* Ti2Rh2SbAs (#6), missing Sb atom, 1b site (0.37, 0.5, 0.62), under growth conditions most favorable to the defect: r²SCAN with HSE06 band edges (remark: further charges may be stable) formation energy with Fermi level in mid gap 3.53 eV
* Cd3(BO3)2 (Pnnm), (011) surface, ending in O over CdO, from the bulk band edges: r²SCAN ionization potential 5.79 eV
* TiNbSe4 (P2/m): r²SCAN+rVV10 exfoliation energy 23.3 meV/Å², exfoliation energy 83 meV/atom, layer states at Fermi level 0.41 per eV per atom, layer work function 5.21 eV, layer thickness between outermost nuclei 3.21 Å
* half-Heusler ZrNiBi(100) slab, outermost layer half a plane of Ni, subsurface ZrBi: r²SCAN tensile surface stress averaged over directions 1.2 N/m
* M'-type yttrium orthotantalate, missing O atom, at (x, y, z) = (0.27, 0.44, 0.99), Wyckoff 4g: r²SCAN with HSE06 band edges zero phonon line (hole capture at charge +1) 3.68 eV, relaxation energy (hole capture at charge +1) 1.54 eV, mean phonon energy (hole capture at charge +1) 43 meV, lower bound on the Huang Rhys factor (hole capture at charge +1) 35.8, classical barrier to nonradiative capture (hole capture at charge +1) 0.74 eV, emission peak if radiative (hole capture at charge +1) 2.14 eV
* A15 Ti3Sb, W in dilute solid solution: r²SCAN (remark: it replaces Sb) heat of solution at saturation -0.03 eV, change of volume -5.2 Å³ per solute atom
* cation-ordered wurtzite Zn3WN4(010) slab, outermost layer Zn2N2, subsurface ZnWN, from the bulk band edges: r²SCAN electron affinity 2.72 eV
* ZnBe2Se3 (#9), Be self-interstitial, Δμ at the growth limit of lowest defect ΔHf: r²SCAN with HSE06 band edges (remark: further charges may be stable) formation energy with Fermi level at valence band top (charge +2) -0.52 eV, formation energy with Fermi level at valence band top (charge +1) 1.94 eV, formation energy with Fermi level at valence band top (charge 0) 4.69 eV, formation energy with Fermi level at valence band top (charge -1) 7.32 eV, formation energy with Fermi level at valence band top (charge -2) 10.09 eV, formation energy with Fermi level at valence band top (charge -3) 14.09 eV